Computed values

| crystal | space group | theory | remark | formation energy from the elements [eV/atom] |
|---|---|---|---|---|
| CaGa2Si2 | P63/mmc | DFT-PBEsol | - | -0.23 |
| HfAgCu | I4mm, No. 107 | DFT-r2SCAN | - | -0.02 |
| Zn3Ga | R-3m | GAM | doubtful: it relaxed to a cell whose proportions differ from the given one's by over 8% | -0.05 |
| MgZnS2 | Cm, No. 8 | optB86b-vdW | doubtful: it includes the strain energy of another functional's geometry | -1.23 |
| Zr4TiHfN6 | P3m1, No. 156 | DFT-PBEsol | - | -1.91 |
| RbCdIrH6 | F-43m, No. 216 | DFT-HSE06 | - | -0.12 |
| PbSn2SSe2 | P-3m1, No. 164 | LAK | doubtful: it includes the strain energy of another functional's geometry | -0.42 |
| SrSiF6 | R-3, No. 148 | RPA@r²SCAN | - | -3.72 |